Calculated properties

With BEEF-vdW on rescaled rev-vdW-DF2 geometries, we obtain for atomic P on the ferromagnetic Co(0001) surface (2.1 phosphorus atoms per square nanometre, energetically most favourable site) (remark: the same calculation in rev-vdW-DF2 missed its lab check on pure metals) a phosphorus adsorption energy ΔE_ads referenced to PH₃(g) − 3/2 H₂(g) (negative values are exothermic) of -1.24 eV. With rev-vdW-DF2 on r2SCAN+rVV10 geometries, we obtain for one Ne atom in amorphous AlN (at one cell's bottleneck, in a ring of 4 Al and 4 N atoms, centred 1.85 Å from the nearest atom of the undisturbed glass, closest contact Ne to Al 1.99 Å) (remark: not checked against measurements; a learned potential made the glass; bonds of the glass change) a gas permeation barrier, taken as the maximum insertion energy along the easiest path through the glass with respect to the free gas of 4.22 eV. With B2GP-PLYP-D3(BJ)//ωB97X-D3(BJ), we obtain for gaseous Mo(NMe2)2⁺ (quartet, cation of: bis(dimethylamido)molybdenum) (remark: the doublet is spin-contaminated, so the true gap may differ much) a ΔE_elec (doublet − quartet) of 0.55 eV. Calculations on the reaction [C6H13S]* + MoO2Cl2 → Cl* + [C6H13S]MoO2Cl at a full inhibitor layer of hexanethiol (bound by HexSH + OH* → C6H13S* + H2O; 4.5 per nm²), less one molecule per cell, on a-Al₂O₃ (7.2 OH/nm²) (1.11 nm² periodic slab model) with optB88-vdW//r2SCAN+rVV10 (remark: not checked against measurements; one patch of a glass that a learned potential made; the separated products may be too high; the slab has a lower form) yield a net reaction energy with reactants and products at infinite separation of 0.52 eV. With HSE06 on r2SCAN geometries, we obtain for a hydroxyl's O at interstitial H (charge -1; with two electrons trapped on metals) in amorphous InGaZnO4 of low density (4.75 g/cm³) (remark: such values missed their lab check; a learned potential made the glass; some sites may ionize in a larger cell; some sites include a lasting rearrangement of the glass; most sites are probably less stable than at charge +1) a mean magnitude of the ¹⁷O quadrupolar coupling constant C_Q over 32 sites of 6.13 MHz, a minimum absolute nuclear quadrupole coupling constant C_Q of oxygen-17 among 32 sites of 4.14 MHz, an unsigned ¹⁷O QCC (C_Q), max. over 32 sites of 7.87 MHz, a site-to-site variation in the absolute ¹⁷O quadrupole coupling constant C_Q (1σ, 32 sites) of 0.82 MHz, a ¹⁷O NMR quadrupolar coupling magnitude abs(C_Q), averaged over the 4 sites with 2 O–In and 1 O–Zn bonds each of 6.35 MHz and a ¹⁷O NMR quadrupolar coupling magnitude abs(C_Q), averaged over the 6 sites with 1 O–In and 1 O–Ga bonds each of 6.22 MHz. Calculations on Si-site F (F_Si) in B20 RuSi with DD-RSH-CAM yield a shortest F–Ru bond length, q = +1 of 2.17 Å, a Δr(F) from the lattice site, q = +1 of 0.27 Å, a shortest F–Ru bond length, q = 0 of 2.09 Å, a Δr(F) from the lattice site, q = 0 of 0.35 Å, a shortest F–Ru bond length, q = -1 of 2.09 Å and a Δr(F) from the lattice site, q = -1 of 0.44 Å. Calculations on single W atom on freestanding 1T-SnS₂ monolayer with two S vacancies at nearest sites on opposite faces (at its final position after adsorption) with r2SCAN+rVV10 (remark: this method missed its lab check) yield an out-of-plane distance from the centre plane of the sheet of 1.19 Å. With PBEsol on HSE06 geometries, we obtain for a substitutional Al impurity neighboring a substitutional Al impurity (Al_Si–Al_Si) in diamond cubic Si (charge -1, spin 1/2, about D3d symmetry, nucleus: Si with 4 Si at 2.35 to 2.36 Å, 7.59 Å from the atom with the most spin, mean of 6 alike) a spin-up minus spin-down electron count in the atom's Voronoi cell of 0.007 electrons.